[r2SCAN] trigonal As1 I1 Rh1 (P3m1), nanosheet, 1 monolayer: density of states within about 0.2 eV of the Fermi energy = 0.644 states/eV per atom
[PBEsol] trigonal Al1 Ru3 Si2 (P-3m1): bulk modulus B_0 = 263 GPa
[PBE] Ta2WMoSi8 (Cmm2): unit-cell edge length a = 4.616 Å, cell parameter along the b axis = 8.034 Å, cell parameter along the c axis = 9.209 Å, density = 8.425 g/cc, mean nearest-neighbour distance = 2.647 Å, shortest interatomic distance d_min = 2.628 Å
[optB88-vdW] orthorhombic Mo1 Se4 W1 (Pmma), nanosheet, 3-layer: m_h* (harmonic average over directions) = 0.951 m₀
[PBE] YLuSi2O7 (C2): m_e* = 0.50 m₀
[MACE-MPA-0 (machine-learned potential)] orthorhombic Co1 Ge2 Ni2 Si4 (Imm2): bulk modulus B_0 = 148 GPa
[PBE] NaCl-type SnSe, (001) face, film thickness 15.0 Å (remark: doubtful: it includes the strain energy of another functional's geometry): specific surface energy = 0.25 J/m^2
[PBEsol] orthorhombic Cu3 Zn2 (Immm), (001) face, film thickness 20.0 Å (remark: doubtful: it includes the strain energy of another functional's geometry): specific surface energy = 1.75 J/m^2
[HSE06@PBE] hexagonal Ge1 O2 (P6₄22): computed VBM–CBM gap = 5.13 eV; vs measured: Ge1 O2 (rutile, P42/mnm): band gap 4.6 eV
[PBEsol] rhombohedral In2 P1 Sb1 (R3m), Sb-site Te, 1 of 7 replaced: energy of substitution = -0.12 eV
[PBE+D3(BJ)] trigonal Ge2 P2 Te1 (P-3m1), nanosheet, 3-layer: mean nearest-neighbour distance = 2.429 Å, height difference Δz between the highest and lowest atoms = 27.98 Å, average layer-to-layer distance = 10.12 Å
[PBE+D3(BJ)] trigonal Pt1 Se1 Te1 (P3m1), nanosheet, 5-layer: mean nearest-neighbour distance = 2.607 Å, height difference Δz between the highest and lowest atoms = 22.43 Å, average layer-to-layer distance = 4.939 Å